Simulation summary

the gas-phase reaction GaBr3(NCMe) → GaBr3 + MeCN (NCMe: acetonitrile) was studied in a collision-limit estimate on PBE0-D3(BJ) (remark: not checked against measurements), where its log10 of an upper bound on the high-pressure rate constant in s⁻¹ at 200 °C equals 8.8, its log10 of an upper bound on the high-pressure rate constant in s⁻¹ at 300 °C equals 10.3 and its log10 of an upper bound on the high-pressure rate constant in s⁻¹ at 400 °C equals 11.4.
Within a collision-limit estimate on ωB97M-V//PBE0-D3(BJ), the gas-phase reaction Sr(C5Me5)2 → Sr(C5Me5) + C5Me5 (remark: not checked against measurements) is found to have a log10 of an upper bound on the high-pressure rate constant in s⁻¹ at 200 °C of -16.9, a log10 of an upper bound on the high-pressure rate constant in s⁻¹ at 300 °C of -10.4 and a log10 of an upper bound on the high-pressure rate constant in s⁻¹ at 400 °C of -5.8.
Within a collision-limit estimate on ωB97M(2)//PBE0-D3(BJ), the gas-phase reaction HfH3 → HfH2 + H (remark: not checked against measurements) is found to have a log10 of an upper bound on the high-pressure rate constant in s⁻¹ at 200 °C of -18.9, a log10 of an upper bound on the high-pressure rate constant in s⁻¹ at 300 °C of -12.9 and a log10 of an upper bound on the high-pressure rate constant in s⁻¹ at 400 °C of -8.6.
the gas-phase reaction Zr(NMe2)3(acac) → Zr(NMe2)2(acac) + NMe2 (acac: acetylacetonato) was studied in a collision-limit estimate on ωB97M(2)//PBE0-D3(BJ) (remark: not checked against measurements), where its log10 of an upper bound on the high-pressure rate constant in s⁻¹ at 200 °C equals -14.5, its log10 of an upper bound on the high-pressure rate constant in s⁻¹ at 300 °C equals -8.4 and its log10 of an upper bound on the high-pressure rate constant in s⁻¹ at 400 °C equals -4.2.
the gas-phase reaction SiEt(OMe)3 → SiEt(OMe)2 + OMe was studied in a collision-limit estimate on PBE0-D3(BJ) (remark: not checked against measurements), where its log10 of an upper bound on the high-pressure rate constant in s⁻¹ at 200 °C equals -33.3, its log10 of an upper bound on the high-pressure rate constant in s⁻¹ at 300 °C equals -24.1 and its log10 of an upper bound on the high-pressure rate constant in s⁻¹ at 400 °C equals -17.6.
the gas-phase reaction PH2(OH) → PH2 + OH was studied in a collision-limit estimate on ωB97M(2)//PBE0-D3(BJ) (remark: not checked against measurements), where its log10 of an upper bound on the high-pressure rate constant in s⁻¹ at 200 °C equals -23.8, its log10 of an upper bound on the high-pressure rate constant in s⁻¹ at 300 °C equals -16.6 and its log10 of an upper bound on the high-pressure rate constant in s⁻¹ at 400 °C equals -11.5.
Within a collision-limit estimate on r2SCAN-D4//PBE0-D3(BJ), the gas-phase reaction [La(NEtMe)3]2 → 2 La(NEtMe)3 (remark: not checked against measurements) is found to have a log10 of an upper bound on the high-pressure rate constant in s⁻¹ at 200 °C of -0.7, a log10 of an upper bound on the high-pressure rate constant in s⁻¹ at 300 °C of 3.0 and a log10 of an upper bound on the high-pressure rate constant in s⁻¹ at 400 °C of 5.6.
the gas-phase reaction MgCl(NEtMe) → MgCl + NEtMe was studied in a collision-limit estimate on PBE0-D3(BJ) (remark: not checked against measurements), where its log10 of an upper bound on the high-pressure rate constant in s⁻¹ at 200 °C equals -11.1, its log10 of an upper bound on the high-pressure rate constant in s⁻¹ at 300 °C equals -6.0 and its log10 of an upper bound on the high-pressure rate constant in s⁻¹ at 400 °C equals -2.4.
the gas-phase reaction BMe2(NHMe) → BMe2 + NHMe was studied in a collision-limit estimate on r2SCAN-D4//PBE0-D3(BJ) (remark: not checked against measurements), where its log10 of an upper bound on the high-pressure rate constant in s⁻¹ at 200 °C equals -36.2, its log10 of an upper bound on the high-pressure rate constant in s⁻¹ at 300 °C equals -26.4 and its log10 of an upper bound on the high-pressure rate constant in s⁻¹ at 400 °C equals -19.5.
the gas-phase reaction VO(NH2)3 → VO(NH2)2 + NH2 was studied in a collision-limit estimate on PBE0-D3(BJ) (remark: not checked against measurements), where its log10 of an upper bound on the high-pressure rate constant in s⁻¹ at 200 °C equals -13.7, its log10 of an upper bound on the high-pressure rate constant in s⁻¹ at 300 °C equals -8.1 and its log10 of an upper bound on the high-pressure rate constant in s⁻¹ at 400 °C equals -4.2.
the gas-phase reaction PH2 → PH + H was studied in a collision-limit estimate on ωB97M(2)//PBE0-D3(BJ) (remark: not checked against measurements), where its log10 of an upper bound on the high-pressure rate constant in s⁻¹ at 200 °C equals -19.6, its log10 of an upper bound on the high-pressure rate constant in s⁻¹ at 300 °C equals -13.4 and its log10 of an upper bound on the high-pressure rate constant in s⁻¹ at 400 °C equals -9.1.
Within a collision-limit estimate on PBE0-D3(BJ), the gas-phase reaction RuBr → Ru + Br (remark: not checked against measurements; spin-orbit coupling is treated only roughly) is found to have a log10 of an upper bound on the high-pressure rate constant in s⁻¹ at 200 °C of -18.2, a log10 of an upper bound on the high-pressure rate constant in s⁻¹ at 300 °C of -12.5 and a log10 of an upper bound on the high-pressure rate constant in s⁻¹ at 400 °C of -8.4.
Within a collision-limit estimate on CCSD(T)//PBE0-D3(BJ), the gas-phase reaction MoCl5(OiPr) → MoCl5 + OiPr (remark: not checked against measurements) is found to have a log10 of an upper bound on the high-pressure rate constant in s⁻¹ at 200 °C of -3.6, a log10 of an upper bound on the high-pressure rate constant in s⁻¹ at 300 °C of 0.5 and a log10 of an upper bound on the high-pressure rate constant in s⁻¹ at 400 °C of 3.4.
Within a collision-limit estimate on PBE0-D3(BJ), the gas-phase reaction SiEt(NMe2)3 → Si(NMe2)3 + Et (remark: not checked against measurements) is found to have a log10 of an upper bound on the high-pressure rate constant in s⁻¹ at 200 °C of -17.7, a log10 of an upper bound on the high-pressure rate constant in s⁻¹ at 300 °C of -11.0 and a log10 of an upper bound on the high-pressure rate constant in s⁻¹ at 400 °C of -6.4.
the gas-phase reaction BiMe2(NH2) → BiMe2 + NH2 was studied in a collision-limit estimate on ωB97M(2)//PBE0-D3(BJ) (remark: not checked against measurements), where its log10 of an upper bound on the high-pressure rate constant in s⁻¹ at 200 °C equals -8.8, its log10 of an upper bound on the high-pressure rate constant in s⁻¹ at 300 °C equals -4.2 and its log10 of an upper bound on the high-pressure rate constant in s⁻¹ at 400 °C equals -1.1.
Within a collision-limit estimate on PBE0-D3(BJ), the gas-phase reaction AlI → Al + I (remark: not checked against measurements) is found to have a log10 of an upper bound on the high-pressure rate constant in s⁻¹ at 200 °C of -24.0, a log10 of an upper bound on the high-pressure rate constant in s⁻¹ at 300 °C of -17.2 and a log10 of an upper bound on the high-pressure rate constant in s⁻¹ at 400 °C of -12.5.
Within a collision-limit estimate on r2SCAN-D4//PBE0-D3(BJ), the gas-phase reaction Co(acac)(CO)2 → Co(CO)2 + acac (acac: acetylacetonato) (remark: not checked against measurements; a ground state's spin is unsure) is found to have a log10 of an upper bound on the high-pressure rate constant in s⁻¹ at 200 °C of -21.3, a log10 of an upper bound on the high-pressure rate constant in s⁻¹ at 300 °C of -14.3 and a log10 of an upper bound on the high-pressure rate constant in s⁻¹ at 400 °C of -9.3.
the gas-phase reaction Ga(NEtMe) → Ga + NEtMe was studied in a collision-limit estimate on PBE0-D3(BJ) (remark: not checked against measurements), where its log10 of an upper bound on the high-pressure rate constant in s⁻¹ at 200 °C equals -15.5, its log10 of an upper bound on the high-pressure rate constant in s⁻¹ at 300 °C equals -9.9 and its log10 of an upper bound on the high-pressure rate constant in s⁻¹ at 400 °C equals -5.9.
the gas-phase reaction GeHF3 → GeHF2 + F was studied in a collision-limit estimate on CCSD(T)//PBE0-D3(BJ) (remark: not checked against measurements), where its log10 of an upper bound on the high-pressure rate constant in s⁻¹ at 200 °C equals -41.8, its log10 of an upper bound on the high-pressure rate constant in s⁻¹ at 300 °C equals -31.4 and its log10 of an upper bound on the high-pressure rate constant in s⁻¹ at 400 °C equals -24.1.
the gas-phase reaction ScCp2(CF3) → ScCp2 + CF3 was studied in a collision-limit estimate on r2SCAN-D4//PBE0-D3(BJ) (remark: not checked against measurements), where its log10 of an upper bound on the high-pressure rate constant in s⁻¹ at 200 °C equals -15.1, its log10 of an upper bound on the high-pressure rate constant in s⁻¹ at 300 °C equals -9.2 and its log10 of an upper bound on the high-pressure rate constant in s⁻¹ at 400 °C equals -5.1.
Within a collision-limit estimate on r2SCAN-D4//PBE0-D3(BJ), the gas-phase reaction Hf(NMe2)3(OAc) → Hf(NMe2)3 + OAc (remark: not checked against measurements; the functionals disagree widely) is found to have a log10 of an upper bound on the high-pressure rate constant in s⁻¹ at 200 °C of -38.1, a log10 of an upper bound on the high-pressure rate constant in s⁻¹ at 300 °C of -28.0 and a log10 of an upper bound on the high-pressure rate constant in s⁻¹ at 400 °C of -20.9.
the gas-phase reaction RhCp(CO)(CNMe) → RhCp(CNMe) + CO (CNMe: methyl isocyanide) was studied in a collision-limit estimate on PBE0-D3(BJ) (remark: not checked against measurements; a ground state's spin is unsure), where its log10 of an upper bound on the high-pressure rate constant in s⁻¹ at 200 °C equals -8.7, its log10 of an upper bound on the high-pressure rate constant in s⁻¹ at 300 °C equals -4.0 and its log10 of an upper bound on the high-pressure rate constant in s⁻¹ at 400 °C equals -0.7.
Within a collision-limit estimate on ωB97M(2)//PBE0-D3(BJ), the gas-phase reaction SiH2(NH2Me) → SiH2 + MeNH2 (remark: not checked against measurements) is found to have a log10 of an upper bound on the high-pressure rate constant in s⁻¹ at 200 °C of 3.1, a log10 of an upper bound on the high-pressure rate constant in s⁻¹ at 300 °C of 5.6 and a log10 of an upper bound on the high-pressure rate constant in s⁻¹ at 400 °C of 7.3.
the gas-phase reaction BiCl2(OMe) → BiCl2 + OMe was studied in a collision-limit estimate on ωB97M-V//PBE0-D3(BJ) (remark: not checked against measurements), where its log10 of an upper bound on the high-pressure rate constant in s⁻¹ at 200 °C equals -8.5, its log10 of an upper bound on the high-pressure rate constant in s⁻¹ at 300 °C equals -3.8 and its log10 of an upper bound on the high-pressure rate constant in s⁻¹ at 400 °C equals -0.5.